First-principles data

Within PBEsol + transition-state theory with r²SCAN vibrations, tetragonal Os-Al compound Os2Al3 (I4/mmm) (off-stoichiometric, +0.2 at.% Al) (remark: the same calculation in r2SCAN missed its lab check on diffusion in compounds; uses lower magnetic states in which it wasn't relaxed; a lower path may exist) is found to have a local Arrhenius slope −kB ∂ln D/∂(1/T) at 300 °C for net-transport, non-tracer D of Al within the basal plane of 2.91 eV, a log10 of the mass-transport (not tracer) diffusion coefficient of Al in cm²/s at 100 °C in the basal plane of -45.7, a log10 of the mass-transport (not tracer) diffusion coefficient of Al in cm²/s at 300 °C in the basal plane of -32.1 and a log10 of the mass-transport (not tracer) diffusion coefficient of Al in cm²/s at 400 °C in the basal plane of -28.3.
Within RPBE + transition-state theory with r²SCAN vibrations, rhombohedral Al-Mo compound Al5Mo (R-3c) (off-stoichiometric, +0.2 at.% Al) (remark: the same calculation in r2SCAN missed its lab check on diffusion in compounds; a lower path may exist) is found to have a local Arrhenius slope −kB ∂ln D/∂(1/T) at 300 °C for net-transport, non-tracer D of Al along c of 1.51 eV, a log₁₀(Dc / cm² s⁻¹) for net Al transport at 100 °C (non-tracer) of -21.6, a log₁₀(Dc / cm² s⁻¹) for net Al transport at 300 °C (non-tracer) of -14.5 and a log₁₀(Dc / cm² s⁻¹) for net Al transport at 400 °C (non-tracer) of -12.5.
Within PBEsol + transition-state theory with r²SCAN vibrations, monoclinic Al-Mo compound Al8Mo3 (C2/m) (off-stoichiometric, +0.2 at.% Mo, cell angle beta = 101 deg) (remark: the same calculation in r2SCAN missed its lab check on diffusion in compounds; a lower path may exist) is found to have a local Arrhenius slope −kB ∂ln D/∂(1/T) at 300 °C for net-transport, non-tracer D of Al along c of 2.68 eV, a log₁₀(Dc / cm² s⁻¹) for net Al transport at 100 °C (non-tracer) of -39.3, a log₁₀(Dc / cm² s⁻¹) for net Al transport at 300 °C (non-tracer) of -26.7 and a log₁₀(Dc / cm² s⁻¹) for net Al transport at 400 °C (non-tracer) of -23.2.
orthorhombic Ni-Al compound Ni5Al3 (Cmmm) (Al-rich by 0.2 at.%, lattice parameter a smaller than b) was studied in r²SCAN + transition-state theory with r²SCAN vibrations (remark: this method missed its lab check on diffusion in compounds; a lower path may exist), where its local Arrhenius slope at 300 °C, as an activation energy, of the net-transport (not tracer) diffusivity of Al in the b direction equals 3.21 eV, its log10 of the mass-transport (non-tracer) diffusion coefficient of Al along the b axis in cm²/s at 100 °C equals -46.4, its log10 of the mass-transport (non-tracer) diffusion coefficient of Al along the b axis in cm²/s at 300 °C equals -31.3, its log10 of the mass-transport (non-tracer) diffusion coefficient of Al along the b axis in cm²/s at 400 °C equals -27.0, its pre-exponential factor of the net-transport (non-tracer) diffusion coefficient of Al along the b axis equals 0.0009 cm²/s and its activation volume for net-transport (non-tracer) diffusion of Al along the b axis equals 0.91 atomic volumes.
Within PBEsol + transition-state theory with r²SCAN vibrations, trigonal Ni-Al compound Ni2Al3 (P-3m1) (at stoichiometry) (remark: the same calculation in r2SCAN missed its lab check on diffusion in compounds; leaves out a mechanism that could be faster; a lower path may exist) is found to have a local Arrhenius slope −kB ∂ln D/∂(1/T) at 300 °C for net-transport, non-tracer D of Al along c of 3.68 eV, a log₁₀(Dc / cm² s⁻¹) for net Al transport at 100 °C (non-tracer) of -50.4, a log₁₀(Dc / cm² s⁻¹) for net Al transport at 300 °C (non-tracer) of -33.0 and a log₁₀(Dc / cm² s⁻¹) for net Al transport at 400 °C (non-tracer) of -28.2.
tetragonal niobium trialuminide (Al3Nb) (I4/mmm) (TiAl3-type (D0_22), 0.2 at.% Nb-rich) was studied in RPBE + transition-state theory with r²SCAN vibrations (remark: the same calculation in r2SCAN missed its lab check on diffusion in compounds; leaves out a mechanism that could be faster; a lower path may exist), where its local Arrhenius slope −kB ∂ln D/∂(1/T) at 300 °C for net-transport, non-tracer D of Al along c equals 2.52 eV, its log₁₀(Dc / cm² s⁻¹) for net Al transport at 100 °C (non-tracer) equals -35.5, its log₁₀(Dc / cm² s⁻¹) for net Al transport at 300 °C (non-tracer) equals -23.7 and its log₁₀(Dc / cm² s⁻¹) for net Al transport at 400 °C (non-tracer) equals -20.4.
monoclinic Cu-Al compound CuAl (C2/m) (off-stoichiometric, +0.2 at.% Cu, cell angle beta = 125 deg) was studied in RPBE + transition-state theory with r²SCAN vibrations (remark: the same calculation in r2SCAN missed its lab check on diffusion in compounds; leaves out a mechanism that could be faster; a lower path may exist), where its local Arrhenius slope −kB ∂ln D/∂(1/T) at 300 °C for net-transport, non-tracer D of Al along c equals 1.49 eV, its log₁₀(Dc / cm² s⁻¹) for net Al transport at 100 °C (non-tracer) equals -21.9, its log₁₀(Dc / cm² s⁻¹) for net Al transport at 300 °C (non-tracer) equals -15.0 and its log₁₀(Dc / cm² s⁻¹) for net Al transport at 400 °C (non-tracer) equals -13.0.
Within r²SCAN + transition-state theory with r²SCAN vibrations, cubic Sc-Al compound ScAl (Pm-3m) (off-stoichiometric, +0.2 at.% Al) (remark: this method missed its lab check on diffusion in compounds; a lower path may exist) is found to have a -d ln D/d(1/kBT) at 300 °C, D being the net-transport (not tracer) diffusivity of Al of 1.53 eV, a log₁₀ of the Al diffusivity for net mass transport (not the tracer diffusivity) in cm²/s at 100 °C of -27.4, a log₁₀ of the Al diffusivity for net mass transport (not the tracer diffusivity) in cm²/s at 300 °C of -20.2, a log₁₀ of the Al diffusivity for net mass transport (not the tracer diffusivity) in cm²/s at 400 °C of -18.2, a diffusion prefactor D0 for net transport of aluminum, not tracer of 2e-07 cm²/s and an activation volume ΔV* of the net-transport diffusion coefficient of Al (not the tracer coefficient) of 1.11 atomic volumes.
Al3Ni (Pnma) (stoichiometric crystal) was studied in RPBE + transition-state theory with r²SCAN vibrations (remark: the same calculation in r2SCAN missed its lab check on diffusion in compounds; leaves out a mechanism that could be faster; a lower path may exist), where its local Arrhenius slope at 300 °C, as an activation energy, of the net-transport (not tracer) diffusivity of Al in the a direction equals 1.87 eV, its lg D of Al parallel to a at 100 °C, mass-transport diffusivity rather than tracer diffusivity, D in cm² s⁻¹ equals -26.6, its lg D of Al parallel to a at 300 °C, mass-transport diffusivity rather than tracer diffusivity, D in cm² s⁻¹ equals -17.7 and its lg D of Al parallel to a at 400 °C, mass-transport diffusivity rather than tracer diffusivity, D in cm² s⁻¹ equals -15.3.
Cu2Al3 (P-3m1) (0.2 at.% excess Cu) was studied in PBEsol + transition-state theory with r²SCAN vibrations (remark: the same calculation in r2SCAN missed its lab check on diffusion in compounds; a lower path may exist), where its local Arrhenius slope −kB ∂ln D/∂(1/T) at 300 °C for net-transport, non-tracer D of Al along c equals 1.17 eV, its log₁₀(Dc / cm² s⁻¹) for net Al transport at 100 °C (non-tracer) equals -17.7, its log₁₀(Dc / cm² s⁻¹) for net Al transport at 300 °C (non-tracer) equals -12.4 and its log₁₀(Dc / cm² s⁻¹) for net Al transport at 400 °C (non-tracer) equals -10.8.
cubic Al-Lu compound Al2Lu (Fd-3m) (at stoichiometry) was studied in r²SCAN + transition-state theory with r²SCAN vibrations (remark: this method missed its lab check on diffusion in compounds; a lower path may exist), where its -d ln D/d(1/kBT) at 300 °C, D being the net-transport (not tracer) diffusivity of Al equals 2.55 eV, its log₁₀ of the Al diffusivity for net mass transport (not the tracer diffusivity) in cm²/s at 100 °C equals -35.4, its log₁₀ of the Al diffusivity for net mass transport (not the tracer diffusivity) in cm²/s at 300 °C equals -23.4, its log₁₀ of the Al diffusivity for net mass transport (not the tracer diffusivity) in cm²/s at 400 °C equals -20.1, its diffusion prefactor D0 for net transport of aluminum, not tracer equals 0.09 cm²/s and its activation volume ΔV* of the net-transport diffusion coefficient of Al (not the tracer coefficient) equals 0.75 atomic volumes.
Within r²SCAN + transition-state theory with r²SCAN vibrations, tetragonal tantalum trialuminide (Al3Ta) (I4/mmm) (TiAl3-type (D0_22), 0.2 at.% Ta-rich) (remark: this method missed its lab check on diffusion in compounds; a lower path may exist) is found to have a local Arrhenius slope −kB ∂ln D/∂(1/T) at 300 °C for net-transport, non-tracer D of Al within the basal plane of 2.52 eV, a log10 of the mass-transport (not tracer) diffusion coefficient of Al in cm²/s at 100 °C in the basal plane of -36.0, a log10 of the mass-transport (not tracer) diffusion coefficient of Al in cm²/s at 300 °C in the basal plane of -24.2, a log10 of the mass-transport (not tracer) diffusion coefficient of Al in cm²/s at 400 °C in the basal plane of -20.9, a D0,⟂c(Al), net-transport diffusion coefficient, not tracer of 0.009 cm²/s and an activation volume for net-transport (non-tracer) diffusion of Al in the basal plane of 0.87 atomic volumes.
Within r²SCAN + transition-state theory with r²SCAN vibrations, AuAl (P21/m) (stoichiometric crystal, cell with β = 92°) (remark: this method missed its lab check on diffusion in compounds; a lower path may exist) is found to have a local Arrhenius slope at 300 °C, as an activation energy, of the net-transport (not tracer) diffusivity of Al in the b direction of 1.49 eV, a log10 of the mass-transport (non-tracer) diffusion coefficient of Al along the b axis in cm²/s at 100 °C of -21.3, a log10 of the mass-transport (non-tracer) diffusion coefficient of Al along the b axis in cm²/s at 300 °C of -14.3, a log10 of the mass-transport (non-tracer) diffusion coefficient of Al along the b axis in cm²/s at 400 °C of -12.4, a pre-exponential factor of the net-transport (non-tracer) diffusion coefficient of Al along the b axis of 0.07 cm²/s and an activation volume for net-transport (non-tracer) diffusion of Al along the b axis of 0.74 atomic volumes.
tetragonal Ru-Al compound Ru2Al3 (I4/mmm) (off-stoichiometric, +0.2 at.% Ru) was studied in r²SCAN + transition-state theory with r²SCAN vibrations (remark: this method missed its lab check on diffusion in compounds; uses lower magnetic states in which it wasn't relaxed; a lower path may exist), where its local Arrhenius slope −kB ∂ln D/∂(1/T) at 300 °C for net-transport, non-tracer D of Al within the basal plane equals 2.42 eV, its log10 of the mass-transport (not tracer) diffusion coefficient of Al in cm²/s at 100 °C in the basal plane equals -35.2, its log10 of the mass-transport (not tracer) diffusion coefficient of Al in cm²/s at 300 °C in the basal plane equals -23.9, its log10 of the mass-transport (not tracer) diffusion coefficient of Al in cm²/s at 400 °C in the basal plane equals -20.7, its D0,⟂c(Al), net-transport diffusion coefficient, not tracer equals 0.002 cm²/s and its activation volume for net-transport (non-tracer) diffusion of Al in the basal plane equals 0.47 atomic volumes.
cubic Pt-Al compound PtAl (P213) (at stoichiometry) was studied in RPBE + transition-state theory with r²SCAN vibrations (remark: the same calculation in r2SCAN missed its lab check on diffusion in compounds; a lower path may exist), where its -d ln D/d(1/kBT) at 300 °C, D being the net-transport (not tracer) diffusivity of Al equals 2.45 eV, its log₁₀ of the Al diffusivity for net mass transport (not the tracer diffusivity) in cm²/s at 100 °C equals -34.2, its log₁₀ of the Al diffusivity for net mass transport (not the tracer diffusivity) in cm²/s at 300 °C equals -22.6 and its log₁₀ of the Al diffusivity for net mass transport (not the tracer diffusivity) in cm²/s at 400 °C equals -19.4.
Within PBEsol + transition-state theory with r²SCAN vibrations, cubic Al-Y compound Al2Y (Fd-3m) (off-stoichiometric, +0.2 at.% Al) (remark: the same calculation in r2SCAN missed its lab check on diffusion in compounds; a lower path may exist) is found to have a -d ln D/d(1/kBT) at 300 °C, D being the net-transport (not tracer) diffusivity of Al of 2.85 eV, a log₁₀ of the Al diffusivity for net mass transport (not the tracer diffusivity) in cm²/s at 100 °C of -37.2, a log₁₀ of the Al diffusivity for net mass transport (not the tracer diffusivity) in cm²/s at 300 °C of -26.1 and a log₁₀ of the Al diffusivity for net mass transport (not the tracer diffusivity) in cm²/s at 400 °C of -22.2.
Within r²SCAN + transition-state theory with r²SCAN vibrations, tetragonal zirconium trialuminide (Al3Zr) (I4/mmm) (D0_23-ordered, no deviation from stoichiometry) (remark: this method missed its lab check on diffusion in compounds; a lower path may exist) is found to have a local Arrhenius slope −kB ∂ln D/∂(1/T) at 300 °C for net-transport, non-tracer D of Al within the basal plane of 2.61 eV, a log10 of the mass-transport (not tracer) diffusion coefficient of Al in cm²/s at 100 °C in the basal plane of -37.0, a log10 of the mass-transport (not tracer) diffusion coefficient of Al in cm²/s at 300 °C in the basal plane of -24.7, a log10 of the mass-transport (not tracer) diffusion coefficient of Al in cm²/s at 400 °C in the basal plane of -21.3, a D0,⟂c(Al), net-transport diffusion coefficient, not tracer of 0.01 cm²/s and an activation volume for net-transport (non-tracer) diffusion of Al in the basal plane of 0.84 atomic volumes.
Al2Ti (Cmmm) (0.2 at.% excess Al, with the a axis shorter than b) was studied in r²SCAN + transition-state theory with r²SCAN vibrations (remark: this method missed its lab check on diffusion in compounds; a lower path may exist), where its local Arrhenius slope −kB ∂ln D/∂(1/T) at 300 °C for net-transport, non-tracer D of Al along c equals 3.30 eV, its log₁₀(Dc / cm² s⁻¹) for net Al transport at 100 °C (non-tracer) equals -45.1, its log₁₀(Dc / cm² s⁻¹) for net Al transport at 300 °C (non-tracer) equals -29.5, its log₁₀(Dc / cm² s⁻¹) for net Al transport at 400 °C (non-tracer) equals -25.2, its pre-exponential factor of the net-transport (non-tracer) diffusion coefficient of Al along the c axis equals 0.3 cm²/s and its ΔV* for Al diffusion ∥ c (net transport, not tracer) equals 0.95 atomic volumes.
Within PBEsol + transition-state theory with r²SCAN vibrations, orthorhombic Hf-Al compound HfAl (Cmcm) (off-stoichiometric, +0.2 at.% Hf) (remark: the same calculation in r2SCAN missed its lab check on diffusion in compounds; a lower path may exist) is found to have a local Arrhenius slope at 300 °C, as an activation energy, of the net-transport (not tracer) diffusivity of Al in the a direction of 2.66 eV, a lg D of Al parallel to a at 100 °C, mass-transport diffusivity rather than tracer diffusivity, D in cm² s⁻¹ of -40.0, a lg D of Al parallel to a at 300 °C, mass-transport diffusivity rather than tracer diffusivity, D in cm² s⁻¹ of -27.4 and a lg D of Al parallel to a at 400 °C, mass-transport diffusivity rather than tracer diffusivity, D in cm² s⁻¹ of -23.9.
Within RPBE + transition-state theory with r²SCAN vibrations, cubic Al-Li compound Al3Li (Pm-3m) (off-stoichiometric, +0.2 at.% Al) (remark: the same calculation in r2SCAN missed its lab check on diffusion in compounds; a lower path may exist) is found to have a -d ln D/d(1/kBT) at 300 °C, D being the net-transport (not tracer) diffusivity of Al of 1.54 eV, a log₁₀ of the Al diffusivity for net mass transport (not the tracer diffusivity) in cm²/s at 100 °C of -21.9, a log₁₀ of the Al diffusivity for net mass transport (not the tracer diffusivity) in cm²/s at 300 °C of -14.6 and a log₁₀ of the Al diffusivity for net mass transport (not the tracer diffusivity) in cm²/s at 400 °C of -12.6.
Within r²SCAN + transition-state theory with r²SCAN vibrations, Al3Lu (Pm-3m) (0.2 at.% excess Lu) (remark: this method missed its lab check on diffusion in compounds; a lower path may exist) is found to have a -d ln D/d(1/kBT) at 300 °C, D being the net-transport (not tracer) diffusivity of Al of 1.68 eV, a log₁₀ of the Al diffusivity for net mass transport (not the tracer diffusivity) in cm²/s at 100 °C of -25.2, a log₁₀ of the Al diffusivity for net mass transport (not the tracer diffusivity) in cm²/s at 300 °C of -17.3, a log₁₀ of the Al diffusivity for net mass transport (not the tracer diffusivity) in cm²/s at 400 °C of -15.1, a diffusion prefactor D0 for net transport of aluminum, not tracer of 0.003 cm²/s and an activation volume ΔV* of the net-transport diffusion coefficient of Al (not the tracer coefficient) of 1.01 atomic volumes.
Within PBEsol + transition-state theory with r²SCAN vibrations, OsAl (Pm-3m) (0.2 at.% excess Al) (remark: the same calculation in r2SCAN missed its lab check on diffusion in compounds; a lower path may exist) is found to have a -d ln D/d(1/kBT) at 300 °C, D being the net-transport (not tracer) diffusivity of Al of 3.66 eV, a log₁₀ of the Al diffusivity for net mass transport (not the tracer diffusivity) in cm²/s at 100 °C of -53.5, a log₁₀ of the Al diffusivity for net mass transport (not the tracer diffusivity) in cm²/s at 300 °C of -36.2 and a log₁₀ of the Al diffusivity for net mass transport (not the tracer diffusivity) in cm²/s at 400 °C of -31.5.
Al3Ti (I4/mmm) (0.2 at.% excess Al, D022 structure) was studied in RPBE + transition-state theory with r²SCAN vibrations (remark: the same calculation in r2SCAN missed its lab check on diffusion in compounds; a lower path may exist), where its local Arrhenius slope −kB ∂ln D/∂(1/T) at 300 °C for net-transport, non-tracer D of Al along c equals 3.28 eV, its log₁₀(Dc / cm² s⁻¹) for net Al transport at 100 °C (non-tracer) equals -44.8, its log₁₀(Dc / cm² s⁻¹) for net Al transport at 300 °C (non-tracer) equals -29.4 and its log₁₀(Dc / cm² s⁻¹) for net Al transport at 400 °C (non-tracer) equals -25.1.
Within PBEsol + transition-state theory with r²SCAN vibrations, Cu3Al (Pmmn) (0.2 at.% excess Cu, with the a axis shorter than b) (remark: the same calculation in r2SCAN missed its lab check on diffusion in compounds; leaves out a mechanism that could be faster; a lower path may exist) is found to have a local Arrhenius slope at 300 °C, as an activation energy, of the net-transport (not tracer) diffusivity of Al in the b direction of 2.58 eV, a log10 of the mass-transport (non-tracer) diffusion coefficient of Al along the b axis in cm²/s at 100 °C of -32.7, a log10 of the mass-transport (non-tracer) diffusion coefficient of Al along the b axis in cm²/s at 300 °C of -21.6 and a log10 of the mass-transport (non-tracer) diffusion coefficient of Al along the b axis in cm²/s at 400 °C of -18.3.